Calculated properties

According to HSEsol, Cu8FeGa7O16 (P1) (remark: the magnetic order is undecided) has a magnetic moment of 0.16 μ_B/atom.